DFT results

Task: estimate the r2SCAN+SOC result for the (001) surface of Mg8Rh2Au (space group C2/m) (18.5 Å film).
Answer: density of electronic states g(E) within roughly 0.2 eV on either side of the Fermi level 0.410 states/eV per atom

Task: estimate the vdW-DF result for intermetallic Pd8Al (space group I4/mmm).
Answer: density of electronic states g(E) within roughly 0.2 eV on either side of the Fermi level 1.062 states/eV per atom

Task: estimate the r2SCAN+SOC result for the (110) facet of intermetallic Rh3Cu7 (space group C2/m) (t_film = 14.1 Å).
Answer: density of electronic states g(E) within roughly 0.2 eV on either side of the Fermi level 0.938 states/eV per atom

Q: What does DFT (PBEsol) give for the (110) facet of intermetallic RhPd5 (space group P4/mmm) (t_film = 5.8 Å) (remark: doubtful)?
A: The density of electronic states g(E) within roughly 0.2 eV on either side of the Fermi level is 2.178 states/eV per atom.

Task: estimate the SG4 result for ordered Hf0.8Zr0.2C (space group I4/m).
Answer: density of electronic states g(E) within roughly 0.2 eV on either side of the Fermi level 0.138 states/eV per atom

Task: estimate the DFT (PBEsol) result for the (100) facet of strontium gold phosphide (SrAu2P) (space group I-4m2) (t_film = 6.5 Å).
Answer: density of electronic states g(E) within roughly 0.2 eV on either side of the Fermi level 0.498 states/eV per atom

Q: What does DFT (PBEsol) give for Ti3Pd3Ge2Si (space group P-62m)?
A: The density of electronic states g(E) within roughly 0.2 eV on either side of the Fermi level is 0.513 states/eV per atom, the Hill-averaged shear modulus G_H is 77.18 GPa, the aggregate Young's modulus Y (VRH) is 201.6 GPa, the elastic constant C11 is 277.8 GPa, the elastic constant C12 is 117.7 GPa and the elastic constant C13 is 138.9 GPa.

Q: What does r2SCAN meta-GGA give for the (110) facet of intermetallic WCr4 (space group I4/m) (t_film = 4.6 Å)?
A: The density of electronic states g(E) within roughly 0.2 eV on either side of the Fermi level is 1.075 states/eV per atom.

Q: What does r2SCAN+SOC give for the (100) facet of intermetallic VRh (space group Cmmm) (t_film = 8.6 Å)?
A: The density of electronic states g(E) within roughly 0.2 eV on either side of the Fermi level is 1.068 states/eV per atom.

Q: What does HSE06 hybrid DFT give for a (0001) film of MgAg3Zn3 (about 9 Å thick (on the ordered crystal's own axes))?
A: The density of electronic states g(E) within roughly 0.2 eV on either side of the Fermi level is 0.349 states/eV per atom.

Q: What does r2SCAN meta-GGA give for ordered Sr0.375Ca0.625 (space group R-3m)?
A: The density of electronic states g(E) within roughly 0.2 eV on either side of the Fermi level is 1.140 states/eV per atom.

Task: estimate the r2SCAN+D3(BJ) result for intermetallic CaMg5La4 (space group P4/mmm).
Answer: density of electronic states g(E) within roughly 0.2 eV on either side of the Fermi level 0.918 states/eV per atom

Q: What does DFT (PBEsol) give for the (0001) facet of intermetallic Ta3Mo4 (space group R-3m) (t_film = 19.5 Å)?
A: The density of electronic states g(E) within roughly 0.2 eV on either side of the Fermi level is 0.726 states/eV per atom.

Q: What does r2SCAN meta-GGA give for the (110) facet of intermetallic MoNiCu2 (space group P4mm) (t_film = 5.5 Å) (remark: doubtful)?
A: The density of electronic states g(E) within roughly 0.2 eV on either side of the Fermi level is 0.948 states/eV per atom.

Q: What does DFT (PBEsol) give for a (110) film of TiVCoAl (about 8 Å thick, with Ga for the outermost Al)?
A: The density of electronic states g(E) within roughly 0.2 eV on either side of the Fermi level is 0.867 states/eV per atom, the spin polarization P close to the Fermi level is 27.42 % and the max. atomic spin moment m_s is 1.992 μ_B.

Q: What does r2SCAN+rVV10 give for the (001) surface of Zr5Ni2 (space group C2/c) (9.3 Å film)?
A: The density of electronic states g(E) within roughly 0.2 eV on either side of the Fermi level is 1.083 states/eV per atom.

Task: estimate the DFT (PBEsol) result for the (10-11) facet of intermetallic Au4Zn (space group R-3m) (t_film = 10.0 Å).
Answer: density of electronic states g(E) within roughly 0.2 eV on either side of the Fermi level 0.314 states/eV per atom

Q: What does DFT (PBEsol) give for the (110) facet of intermetallic Ca5RhPd4 (space group P4/mmm) (t_film = 9.9 Å)?
A: The density of electronic states g(E) within roughly 0.2 eV on either side of the Fermi level is 0.399 states/eV per atom.

Task: estimate the DFT (PBEsol) result for the (100) facet of intermetallic Y3Pd2 (space group P4/mbm) (t_film = 11.5 Å).
Answer: density of electronic states g(E) within roughly 0.2 eV on either side of the Fermi level 0.990 states/eV per atom

Task: estimate the r2SCAN+SOC result for the (101) facet of intermetallic YCuBi2 (space group P4/nmm) (t_film = 8.1 Å).
Answer: density of electronic states g(E) within roughly 0.2 eV on either side of the Fermi level 0.212 states/eV per atom

Task: estimate the r2SCAN meta-GGA result for intermetallic Ti2V4W3 (space group P-3m1).
Answer: density of electronic states g(E) within roughly 0.2 eV on either side of the Fermi level 1.418 states/eV per atom

Task: estimate the r2SCAN meta-GGA result for the (10-10) surface of Sc3Cu3SiGe2 (space group P-62m) (16.7 Å film).
Answer: density of electronic states g(E) within roughly 0.2 eV on either side of the Fermi level 0.247 states/eV per atom

Q: What does DFT (PBEsol) give for the (100) facet of intermetallic Y2Pd2Ga (space group P4/mbm) (t_film = 11.2 Å)?
A: The density of electronic states g(E) within roughly 0.2 eV on either side of the Fermi level is 0.633 states/eV per atom.

Task: estimate the DFT (PBEsol) result for the (10-10) facet of scandium zinc telluride (Sc6ZnTe2) (space group P-62m) (t_film = 6.7 Å).
Answer: density of electronic states g(E) within roughly 0.2 eV on either side of the Fermi level 1.371 states/eV per atom

Task: estimate the DFT (PBEsol) result for intermetallic Ti4Pd4Zn (space group I4/mmm).
Answer: density of electronic states g(E) within roughly 0.2 eV on either side of the Fermi level 0.881 states/eV per atom, Hill-averaged shear modulus G_H 49.16 GPa, aggregate Young's modulus Y (VRH) 134.2 GPa, elastic constant C11 262.8 GPa, elastic constant C12 101.8 GPa and elastic constant C13 140.4 GPa

Q: What does r2SCAN+SOC give for the (101) facet of intermetallic WMo8 (space group I4/mmm) (t_film = 8.9 Å)?
A: The density of electronic states g(E) within roughly 0.2 eV on either side of the Fermi level is 0.814 states/eV per atom.

Q: What does HSE06 hybrid DFT give for intermetallic Zr2Ni4ZnAl (space group P-3m1)?
A: The density of electronic states g(E) within roughly 0.2 eV on either side of the Fermi level is 0.555 states/eV per atom.

Task: estimate the vdW-DF-cx result for the (100) surface of phi-AgIn2 (space group I4/mcm) (6.8 Å film) (remark: doubtful).
Answer: density of electronic states g(E) within roughly 0.2 eV on either side of the Fermi level 0.432 states/eV per atom

Q: What does MS-PBEl give for a slab cut parallel to the (001) plane of Sc2Ti2CBi2 (ca. 15 Å thick, in the ordered crystal's own setting, outermost Sc sites occupied by Hf)?
A: The density of electronic states g(E) within roughly 0.2 eV on either side of the Fermi level is 0.653 states/eV per atom.

Q: What does r2SCAN meta-GGA give for a slab cut parallel to the (10-10) plane of intermetallic TiTaAl (thickness ≈ 8 Å, Cd substituted for the outermost Al)?
A: The density of electronic states g(E) within roughly 0.2 eV on either side of the Fermi level is 0.903 states/eV per atom.

Q: What does r2SCAN meta-GGA give for the (11-20) facet of yttrium nitride (Y4N3) (space group R-3m) (t_film = 5.2 Å)?
A: The density of electronic states g(E) within roughly 0.2 eV on either side of the Fermi level is 0.677 states/eV per atom.

Q: What does r2SCAN meta-GGA give for the (001) surface of IrCo (space group I41/amd) (9.3 Å film)?
A: The density of electronic states g(E) within roughly 0.2 eV on either side of the Fermi level is 1.081 states/eV per atom, the spin polarization P close to the Fermi level is -19.64 % and the max. atomic spin moment m_s is 2.018 μ_B.